Computed values

crystal	space group	case	functional	remark	result
bare Ir(111)	-	ordered monolayer of the carboxylic acid C7H5F9O2 (R-COOH → RCOO* + ½ H2, R = 1H,1H,2H,2H-perfluorohexyl), 3.14 molecules per nm², 2 per cell	rev-vdW-DF2	this kind of calculation missed its lab check; such tilts were far too large	average tail tilt angle from the surface normal 45 deg
gas-phase dissociation WCl4(OiPr)2 → WCl4(OiPr) + OiPr	-	-	PBE0-D3(BJ)//ωB97X-D3(BJ)	not checked against measurements	0 K bond dissociation energy 2.92 eV
Si(100)-(2×1), with one H on each dimer atom	-	band of the rock of CH3 bonded to C (mixed with the rock of CH2 bonded to two C; rock of CH2 bonded to C and Si; one mode per cell) at the reacting site after the step Si-H* + Si(nPr)Cl3 → Si-Si(nPr)Cl2* + HCl, 1.2 nm² cell	r2SCAN+rVV10	the product may have lower forms	share of the assigned vibration in the band 31 %
NH/TiN(111) (1 ML, bulk-continuation N sites)	-	Cl atom (no bond to the surface; accepting 3 H bonds from N) of reacted HCl (split into Cl (with no bond to the surface) and H (on N)), coverage = 1.08/nm2	RPBE ΔSCF on r2SCAN+rVV10 geometries	its lab check passed, but had no case like this; an idealized termination; other products may be lower	Cl 2p3/2 core-level binding energy relative to E_F (calibrated against one experimental peak) 197.03 eV
GaN	-	Li_{Ga}-Sc_{Ga}, charge 0, spin 1, about Cs symmetry, nucleus: Ga with 4 N at 1.89 to 1.97 Å, 3.29 Å from the atom with the most spin, mean of 2 alike	hybrid DFT (HSE06)	-	⁶⁹Ga quadrupolar coupling constant C_Q -14.6 MHz; quadrupole asymmetry parameter 0.52; Voronoi atomic spin population ρ -0.001 electrons; s-orbital spin population in the atom's PAW sphere -0.001 electrons; integrated p spin density inside the atomic PAW sphere -0.001 electrons; d-orbital spin population in the atom's PAW sphere 0.001 electrons
Mo growth on Mo(111) by thermal ALD, half-cycle A: MoCl5, half-cycle B: SiH4	-	doses: 10 Pa for 2 s then 100 Pa for 10 s, with 5 s purges	a mean-field microkinetic model on r2SCAN+rVV10//rev-vdW-DF2 (worse than guessing on published processes)	this model missed its lab check; some by-products' volatility is assumed; etching; that may be false, as this functional puts deposition too far uphill	net Mo GPC at 200 °C -0.34 atoms/nm²; net Mo GPC at 300 °C -0.36 atoms/nm²; net Mo GPC at 400 °C -0.29 atoms/nm²
H-terminated Si0.5Ge0.5(100)-(2×1) with one H per dimer atom	-	etch step H2O2(g) → H2O (near the surface, with no covalent bond to it) + O (on the site's neighbour Si and a further Si), with the surface's Si-Si parted (the first reaction of H2O2 near the Ge-Si back bond of (*Ge)(*Si)(*SiH)GeH), near the site: one Si that starts bonded to Si at 2.34, Si at 2.36, Si at 2.39 and Ge at 2.40 Å, 1.22 nm² cell	rev-vdW-DF2//r2SCAN+rVV10	r2SCAN+rVV10 missed its lab check on barriers; another bond may react more easily; one random arrangement of the alloy	forward barrier from the adsorbed state 0.57 eV; relative TS energy (separated reactants = 0) 0.28 eV; E_a (reverse) 4.88 eV; ΔE‡_overall (maximum of E_j − E_i with state j after state i) 0.57 eV
stepped V(110) surface with a single Ir adatom at a close-packed step	-	-	transition-state theory on r2SCAN+rVV10 with PBEsol's prefactor	this method missed its lab check on barriers; the prefactor is assumed, and may be tenfold off	step-down rate per path via exchange with a step-edge atom at 25 °C 6e+06 s⁻¹; step-down rate per path via exchange with a step-edge atom at 100 °C 7.2e+07 s⁻¹; step-down rate per path via exchange with a step-edge atom at 250 °C 1.2e+09 s⁻¹; step-down rate per path via exchange with a step-edge atom at 400 °C 5.9e+09 s⁻¹
unmodified tungsten (110)	-	ordered monolayer of the thiol C11H25NS (R-SH → RS* + ½ H2, R = 11-aminoundecyl), 1-molecule cell, 4.72 molecules/nm²	r2SCAN+rVV10 on rev-vdW-DF2 geometries	this kind of calculation missed its lab check; such changes were mostly too negative	work-function modification Δϕ due to the coating -3.18 eV
neutral loss of GeH3 on electron ionization of gaseous Hf(GeH3)Cl3 (products: HfCl3⁺ + GeH3 + 2 e⁻)	-	-	CCSD(T)//ωB97X-D3(BJ)	not checked against measurements	reaction threshold energy from thermochemistry at 0 K 10.46 eV
unmodified nickel (111)	-	ordered monolayer of the alkyne C20H38 (R-C≡CH → RCC* + ½ H2, R = octadecyl), 2-molecule cell, 5.5 molecules/nm²	rev-vdW-DF2	this kind of calculation missed its lab check; such changes were mostly too negative	work-function modification Δϕ due to the coating -1.52 eV
tetragonal GeO2	-	Al_{Ge}-Ga_{Ge}, charge 0, spin 1, about Cs symmetry, nucleus: Ga with 6 O at 1.87 to 2.06 Å, part of the defect, 2.06 Å from the atom with the most spin	PBEsol on HSE06 geometries	not a gapped ground state in this method	⁶⁹Ga quadrupolar coupling constant C_Q 14.2 MHz; Voronoi atomic spin population ρ -0.007 electrons
hydroxylated α-Al2O3(0001), with 5.1 terminal OH and 5.1 bridging OH per nm²	-	etch step *Al + *OH + HCl(g) + H2O(g) → *Al-Cl + H2O(g) + H2O(g) (HCl turning OH into H2O, with H2O as the proton's relay), 1.37 nm² cell	r2SCAN+rVV10	the saddle covers only a later part of the step	zero-point correction to the activation barrier (from the start of the path) -0.03 eV; ZPE(TS) − ZPE(separated reactants) 0.21 eV
Ru(0001) (clean)	-	band of the umbrella of CH3 bonded to O (one mode per cell) at the reacting site before the step OMe* → O* + CH3* (earlier: OMe is adsorbed alone), cell area 1.0 nm²	rev-vdW-DF2	not checked against measurements	I_IR per cell (E ⊥ surface) 0.6 km/mol
ZrSiO4	I41/amd	vacancy of O next to interstitial H, charge +1, atom: Zr with 7 O at 2.04 to 2.28 Å and 1 H at 2.34 Å, 2.3 Å from the defect	r2SCAN ΔSCF	such values missed their lab check, which had only other elements; the H fills the vacancy	Zr 3d core-level shift (CLS) referenced to the ideal bulk crystal 0.46 eV; initial-state component of the zirconium 3d XPS chemical shift, referenced to the defect-free host 0.53 eV; final-state term of the Zr 3d CLS (referenced to the defect-free bulk) -0.07 eV
Cu(111) (clean surface)	-	C atom (bonded to O and Ni) of intact adsorbed Ni(CO)4, coverage = 1.14/nm2	PBEsol ΔSCF on r2SCAN+rVV10 geometries	its lab check passed, but had no case like this	C 1s core-level binding energy relative to E_F (calibrated against one experimental peak) 286.64 eV
Al(CH3)2/IrAl(110) adsorption system (Al/Ir-terminated, precovered with 15.6 Ir atoms nm⁻²)	-	surface cell area 1.02 nm²	rev-vdW-DF2	an adsorbed state may be short-lived	adsorbate net charge from Bader charge analysis 1.16 e; change in surface work function after adsorption -0.61 eV; top harmonic vibrational frequency of the adsorbed species 3020 cm-1
(100)-oriented HfF4 surface	-	ligand transfer F* + Ti(NMe2)4 → NMe2* + TiF(NMe2)3, which hands NMe2 to a top Hf atom (originally bonded to 6 F), 1.52 nm² surface cell	HSE06-D3(BJ)//r2SCAN+rVV10	not checked against measurements	most strongly bound state energy found, relative to the isolated reactants -2.49 eV; energy of the separated products relative to the most strongly bound state found 1.92 eV
amorphous 2:3:1 indium-gallium-zinc oxide	-	O atom (bonded to 1 In and 2 Ga at 1.83 to 2.16 Å), melt-quench model no. 5, without defects	DFT (r2SCAN)	such values missed their lab check; a learned potential made the glass	¹⁷O quadrupole coupling constant (C_Q) 4.52 MHz; η (EFG) 0.34
GeH(GeH3)2-GeH3 germanium cluster model with its Ge-Ge bond oxidized by H2O2 and NH3 in aqueous solution	-	one-step oxidation mechanism, with 3 additional explicit waters, etchant as a preformed complex at 1 M	ωB97M-V/SMD//B3LYP-D4	this method missed its lab check; the change with temperature is unreliable; ωB97M-V's barriers for Ge and SiGe are far above those from measured etch rates	ΔG‡ at 80 °C (maximum rise in G from the reactants or any prior minimum) 155.6 kJ mol⁻¹; log₁₀(k_TST/s⁻¹) per bond (80 °C, [preassociated etchant] = 1 M) -10.1
ferroelectric orthorhombic HfO2	-	V_{O}-H_{i}, charge -1, at a 4-fold site of O, C1 symmetry, local vibrational mode: the 2nd highest of 3	DFT (r2SCAN)	-	ω_harm 1404 cm-1; harmonic frequency with the defect's H replaced by D 1006 cm-1
(101) surface of α-cristobalite SiO2 with a single-silanol density of 4.9 nm⁻²	-	Fe atom (in C4FeO4; bonded to 4 C, and to O of the surface) of the adsorbed product of the step Fe(CO)5 → Fe(CO)4* + CO, coverage = 0.61/nm2	r2SCAN ΔSCF on r2SCAN+rVV10 geometries	not checked against measurements; the product may have lower forms; less sure for a transition metal in a compound	Fe 2p3/2 initial-state shift vs. Fe bound to 5 C in Fe(CO)5(g) -0.92 eV
a-Si3N4 with F and NH (rearranged structure)	-	one impact of a neutral 50 eV Ar atom, incident 30° off normal, on a line 1.59 Å from H 1.0 Å below the top and 1.66 Å from N 1.8 Å below the top, slab at 0 K, depth measured down from the highest host atom, negative above it	r2SCAN molecular dynamics	one trajectory, not a mean; a learned potential made the glass	kinetic energy (KE) of the substrate atoms at a simulation time of 0.8 fs 0.00 eV; kinetic energy (KE) of the substrate atoms at a simulation time of 5 fs 0.00 eV; kinetic energy (KE) of the substrate atoms at a simulation time of 9.2 fs 0.01 eV; kinetic energy (KE) of the substrate atoms at a simulation time of 13.4 fs 0.17 eV; kinetic energy (KE) of the substrate atoms at a simulation time of 17.8 fs 1.06 eV; kinetic energy (KE) of the substrate atoms at a simulation time of 22.4 fs 2.84 eV
gas-phase dissociative electron attachment e⁻ + Mg(NH2)(NHtBu) → Mg(NH2)⁻ + NHtBu	-	-	CCSD(T)//ωB97X-D3(BJ)	not checked against measurements	reaction threshold energy from thermochemistry at 0 K 2.33 eV